First-principles data

the reaction ZrCp2Cl2* + Al(CH3)2* → ZrCp2Cl* + Al(CH3)2Cl* on Al-terminated D023-ZrAl3(110) was studied in rev-vdW-DF2 (remark: this method missed its lab check; only an estimate, as no saddle converged), where its activation barrier from the separately adsorbed reactants equals 0.53 eV.
A complex of Sc replacing Hf and interstitial H in orthorhombic HfO₂ [#29] (-1 charge state, S = 1/2, symmetry close to C1) was studied in hybrid DFT (HSE06) (remark: this charge is never the stable one; the electron may be partly the host's own), where its net spin on all the H atoms equals 0.26 electrons, its net spin on all the Hf atoms equals 0.42 electrons, its net spin on all the O atoms equals 0.32 electrons and its net spin on all the Sc atoms equals 0.00 electrons.
An In atom (bonded to 6 O at 2.10 to 2.29 Å) (the higher in coupling of 2 such) in a-In-Zn-O (cation ratio In:Zn = 5:1) (melt-quench model no. 6, without defects) was studied in DFT (r2SCAN) (remark: such values missed their lab check, which had only other elements; a learned potential made the glass; the sign means little, as η is near 1), where its quadrupole coupling C_Q of ¹¹⁵In equals 102 MHz and its field-gradient asymmetry η equals 0.99.
Y on Ge's site in alpha-quartz GeO2 [P3121] (charge +1, spin 1, about C1 symmetry, nucleus: Ge with 4 O at 1.72 to 1.81 Å, 4.04 Å from the atom with the most spin) was studied in DD-PBE0 on HSE06 geometries (remark: a lower, rearranged state exists; the ground state is unsure), where its quadrupole coupling eQVzz/h of ⁷³Ge equals -31.9 MHz and its net spin on the atom (in its Voronoi cell) equals -0.008 electrons.
the gas-phase abstraction Ti(N(CH3)2)2Cl2 + OH → Ti(CH3NCH2)(N(CH3)2)Cl2 + H2O was studied in r2SCAN-D4//ωB97X-D3(BJ) (remark: the same calculation in ωB97M-V missed its lab check on transition metals' reaction enthalpies), where its reaction enthalpy at 298 K equals -125.2 kJ/mol.
An In atom (bonded to 6 O; 3.50 Å from the defect) at an O vacancy (charge +2; the missing O was bonded to 2 In and 2 Ga; nearest metals In at 2.2 Å, Ga at 2.3 Å, Ga at 2.4 Å, In at 2.7 Å and Ga at 3.3 Å) in amorphous InGaZnO4 was studied in DFT (r2SCAN) (remark: such values missed their lab check, which had only other elements; a learned potential made the glass), where its quadrupole coupling C_Q of ¹¹⁵In equals 180 MHz and its field-gradient asymmetry η equals 0.70.
Within rev-vdW-DF2, the reaction CH3CO* → CH3* + CO* on Ir(100) is found to have a C-C distance in the transition state (breaking bond) of 1.93 Å, a magnitude of the transition state's imaginary frequency (rigid slab) of 411 cm-1, a net Bader charge on the adsorbate in the transition state of -0.50 e and a zero-point correction to the forward barrier of -0.08 eV.
the reaction Ru(C2H5)Cp(CO)2* → Ru(C2H5)Cp(CO)* + CO* on Ru(0001) precovered with 5.0 C2H5 per nm² (1.59 nm² cell) was studied in harmonic transition-state theory on optB88-vdW//rev-vdW-DF2 (remark: the same calculation in rev-vdW-DF2 missed its lab check on clean surfaces' barriers; the layer rearranges into a higher form than its reference, and a lower one may exist; the search may have missed a lower arrangement of the layer; any barrier to entering the layer is left out; may be too fast, as any rise to the separated fragments isn't counted), where its log10 of the reaction probability per collision from the gas (300 °C, if the layer doesn't block it) equals -2.3.
The reaction H* + H* → H2(g) (recombinative desorption) at two bonded surface atoms (Ga-H and N-H) on clean GaN(101̄0) apart from one Mg atom occupying the nearest like top-layer site not bonded to the site (1.32 nm² surface cell) was studied in transition-state theory on r2SCAN+rVV10 (remark: this method missed its lab check on barriers), where its log10 of the rate constant of crossing the barrier in s⁻¹ (700 °C) equals 2.0, its log10 of the rate constant of crossing the barrier in s⁻¹ (900 °C) equals 3.9 and its log10 of the rate constant of crossing the barrier in s⁻¹ (1100 °C) equals 5.4.
Within RPBE ΔSCF on r2SCAN+rVV10 geometries, a C atom (in C8H13Pt; bonded to 3 H and Pt; C-Pt 2.05 Å) of the adsorbed product of the step Pt(MeCp)Me3 → Pt(MeCp)Me2* + Me* on clean Rh(111) surface (surface coverage 1.01 nm⁻²) (remark: not checked against measurements; the product may have lower forms; a charge-transfer final state, so the main line may lie higher) is found to have a core-level C 1s binding-energy shift (relative to C bonded to 3 H and Pt in gaseous Pt(MeCp)Me3, after adding the adsorbate-free surface's work function) of -0.88 eV.
Within r2SCAN on HSE06 geometries, Au replacing Ga in cubic GaP (charge -1, spin 1/2, about Cs symmetry, nucleus: Au with 4 P at 2.40 to 2.42 Å, part of the defect, 2.42 Å from the atom with the most spin) is found to have a net spin on the atom (in its Voronoi cell) of 0.213 electrons.
Within DFT (r2SCAN), interstitial Co in w-AlN (+1 charge state with 2 unpaired e⁻) is found to have a distance from Co to N (the 3 nearest N) of 2.07 Å, a stretching force constant between Co and N (the 3 nearest N) of 7.3 eV/Å², a distance from Co to Al (the 3 nearest Al) of 2.21 Å, a stretching force constant between Co and Al (the 3 nearest Al) of 9.2 eV/Å², a distance from Co to N (the 4th to 6th nearest N) of 2.34 Å and a stretching force constant between Co and N (the 4th to 6th nearest N) of 0.9 eV/Å².
The removal of one surface atom as GeCl2(g) on Ge(100)-(2×1), with one H on each dimer atom, after replacing 3.1 H per nm² by Cl (1.28 nm² cell) was studied in r2SCAN+rVV10 (remark: not checked against measurements; an upper bound), where its removal energy (at the easiest site found, with any ligands taken from the surface) equals 4.16 eV.
A Zn atom (bonded to 4 O; 2.44 Å from the defect) at interstitial H (charge +1; as a hydroxyl; nearest metals Ga at 2.3 Å, Zn at 2.4 Å, Zn at 2.4 Å, Ga at 2.7 Å and Zn at 2.7 Å) in amorphous multicomponent oxide with In, Ga and Zn cations in a mole ratio of 1:3:2 was studied in LAK on r2SCAN geometries (remark: such values missed their lab check; a learned potential made the glass), where its quadrupole coupling C_Q of ⁶⁷Zn equals -25.2 MHz.
A Zn atom (with a share of the trapped electrons; neighbours O at 1.99, 2.01 and 2.08 Å; nearest metal In at 2.69 Å; 1.78 Å from the defect) at an O vacancy holding one H (charge -1; as H on metal; the missing O was bonded to 1 In and 2 Zn; nearest metals Zn at 1.8 Å, In at 1.9 Å, Zn at 1.9 Å, In at 3.1 Å and Ga at 3.5 Å) in amorphous multicomponent oxide with In, Ga and Zn cations in a mole ratio of 3:1:2 was studied in DFT (r2SCAN) (remark: such values missed their lab check; a learned potential made the glass; it may ionize in a larger cell; metals trap two of the electrons, and in HSE06 such forms are almost never as stable as charge +1), where its quadrupole coupling C_Q of ⁶⁷Zn equals -12.4 MHz and its field-gradient asymmetry η equals 0.75.
Si replacing Al in tetragonal Ru₂Al₃ [#139] (lowest-energy inequivalent site) was studied in DFT (r2SCAN) (remark: not checked against measurements), where its solution energy (against bulk Si and bulk Al) equals -0.18 eV.
Within HSE06 (relaxed in HSE06), one F atom replacing one O atom in amorphous Ga-Zn oxide (Ga:Zn atomic ratio 2:1) (mean over sites, EF = E_CBM, vs. ½F₂ and ½O₂) (remark: a learned potential made the glass; not checked against measurements) is found to have a formation energy (charge +1) of -0.04 eV and a formation energy (charge -1) of 0.44 eV.
Within DFT (r2SCAN), an O atom (bonded to 1 In and 2 Ga at 1.85 to 2.18 Å) in a-In-Ga-O (cation ratio In:Ga = 1:2) (melt-quench model no. 6, without defects) (remark: such values missed their lab check; a learned potential made the glass) is found to have a quadrupole coupling C_Q of ¹⁷O of 4.28 MHz and a field-gradient asymmetry η of 0.64.
Se-doped InAlP₂ (P4̅m2), 6.25% Se_P, 1.4×10²¹ cm⁻³ (periodically doped ordered alloy, neutral impurities, r2SCAN cell parameters from before doping, excluding SOC) was studied in LAK on r2SCAN geometries (remark: not checked against measurements), where its dopant scattering potential for electrons (rms matrix element times cell volume, between states 1.11 Å⁻¹ apart and 0.14 eV from the band edge) equals 67 eV Å³.
Within ωB97M-V//ωB97X-D3(BJ), the complex formed between Ta(CH₃O)₅ and OH prior to the gas-phase abstraction yielding Ta(CH₃O)₄(HCHO) and H₂O (total electron spin 1/2) (remark: not checked against measurements) is found to have an enthalpy at 298 K relative to the separated reactants of -94.7 kJ/mol.
A complex of Ga replacing Zr and Ta replacing Zr in monoclinic ZrO₂ [#14] (global-minimum configuration found for each charge state) was studied in hybrid DFT (HSE06) (remark: not checked against measurements), where its change in formation energy at a hydrostatic volume change of -1.5% (charge 0) equals -119 meV, its change in formation energy at a hydrostatic volume change of +1.5% (charge 0) equals 117 meV, its change in formation energy at -2% biaxial strain in the (001) plane (charge 0) equals -460 meV, its change in formation energy at +2% biaxial strain in the (001) plane (charge 0) equals 346 meV, its change in formation energy at -1% strain under uniaxial stress along [100] (charge 0) equals -46 meV and its change in formation energy at +1% strain under uniaxial stress along [100] (charge 0) equals 50 meV.
Within rev-vdW-DF2, Mo(PhEt)2 adsorbed on Mo(111) (PhEt: ethylbenzene) (remark: this method missed its lab check on binding energies; an adsorbate's ring lies on the surface, and has nearly left its metal; some starts fell apart, so it may be short-lived) is found to have a harmonic free energy of adsorption at 10 Pa (200 °C) of -1.36 eV, a harmonic free energy of adsorption at 10 Pa (300 °C) of -1.07 eV and a harmonic free energy of adsorption at 10 Pa (400 °C) of -0.78 eV.
the reaction of GaH(CH₃)₂ with H₂ to form GaH₂(CH₃) and CH₄ in the gas phase was studied in PBE0-D3(BJ)//ωB97X-D3(BJ) (remark: the same calculation in ωB97M-V missed its lab check on activation energies), where its activation enthalpy at 298 K (from separated reactants, singlet path) equals 117.3 kJ/mol.
Within r2SCAN+rVV10//rev-vdW-DF2, Ni(ads) as an atomic adsorbate on Al-terminated Ni₂Al₃(101̄1) (remark: the same calculation in rev-vdW-DF2 missed its lab check; a site beneath the surface is lower) is found to have a formation energy (against Ni(s)) of 0.20 eV.